DFT results

## Sr3Ir4Si4 (space group I-43m)
DFT-r2SCAN results
elastic constant (C11): 226 GPa
elastic constant (C12): 85.5 GPa
elastic constant (C44): 56.6 GPa

## C11H13N5O4S (space group P-1)
DFT-HSE06 results
computed band gap: 4.0 eV

## ordered Rb1.5Na0.5CeTe3 (space group C2/m)
DFT-HSE06 results
computed least direct gap: 1.45 eV
computed band gap with spin-orbit coupling: 1.14 eV
computed least direct gap with spin-orbit coupling: 1.14 eV

## LaPd2Sn3 (space group Pbcm)
DFT-r2SCAN results
volume: 23 Å³/atom

## ordered CuIn1.5Ga4.5 (space group Immm)
DFT-r2SCAN results
permittivity at 633 nm (ε1): -41
permittivity at 633 nm (ε2): 33

## Gd3RhAl3Ge2 (space group P-62m)
DFT-r2SCAN results
absorption of a small sphere in water (400 to 700 nm): 11 μm²/μm³
absorption of a small sphere in water (700 to 1350 nm): 3.2 μm²/μm³

## Sr(H2SO4)(HSO4)2 (space group P-1)
r2SCAN+rVV10 results
elastic constant (C11): 61.1 GPa
elastic constant (C12): 30.9 GPa
elastic constant (C13): 15.4 GPa
elastic constant (C22): 41.5 GPa
elastic constant (C23): 11.1 GPa
elastic constant (C33): 27.3 GPa

## Ag10In6Ga (space group P-31m)
DFT-r2SCAN results
plasma frequency: 5.63 eV
rms Fermi velocity: 9.52 ×10⁵ m/s
resistivity times mean free path: 15.9 ×10⁻¹⁶ Ω m²
lowest plasma frequency: 4.99 eV
highest plasma frequency: 5.93 eV
resistivity times mean free path along best axis: 14.5 ×10⁻¹⁶ Ω m²

## V6C5 (space group P3112)
DFT-r2SCAN results
resistivity times mean free path along worst axis: 31.3 ×10⁻¹⁶ Ω m²

## AgAuZn (space group P-6m2)
DFT-r2SCAN results
formation energy: -0.1 eV/atom

## Ba2AuAl7 (space group P-4m2)
DFT-r2SCAN results
nearest neighbours (Al–Al): 2.67 Å
nearest neighbours (Au–Al): 2.67 Å
nearest neighbours (Ba–Al): 3.47 Å

## NaAmTiO4 (space group P21/m)
DFT-r2SCAN results
magnetic moment: 0.9 μB/atom

## C16H17NO2 (space group P-1)
r2SCAN+rVV10 results
energy above hull: 139 meV/atom
cohesive energy: 4.99 eV/atom
density: 1.39 g/cm³

## KSn2(AsO4)3 (space group R-3c)
DFT-HSE06 results
computed band gap: 4.2 eV

## Sc2ZrNiCu2Ga3 (space group Amm2)
DFT-r2SCAN results
electrons per atom (filled shells, Cu 3d): 9.6
band centre from the Fermi level (filled shells, Cu 3d): -3.66 eV
electrons per atom (filled shells, Ga 4s): 1.2
band centre from the Fermi level (filled shells, Ga 4s): -6.73 eV
electrons per atom (filled shells, Ga 4p): 2.6
band centre from the Fermi level (filled shells, Ga 4p): -2.80 eV

## K4HfS4 (space group P-1)
r2SCAN+rVV10 results
electrons per atom (filled shells, K 3p): 6.0
band centre from the valence band top (filled shells, K 3p): -12.71 eV
electrons per atom (filled shells, Hf 5d): 2.7
electrons per atom (filled shells, S 3p): 5.0
band centre from the valence band top (filled shells, S 3p): -0.96 eV